* RuInO4 (001) surface in P2/c, #13, 5.2 Å thin film: HSE06 (remark: not the ground state) electron affinity 5.01 eV
* SrLaGaO4 (strontium lanthanum gallate) in I4mm, #107, (100) facet, 5.8 Å thin film: r2SCAN electron affinity 1.77 eV
* LaBiO3 in R-3, (10-11) surface, 10.2 Å film: HSE03 electron affinity 2.64 eV
* LaAlO3 in C2/c, (010) surface, 9.8 Å film: PBEsol electron affinity 2.44 eV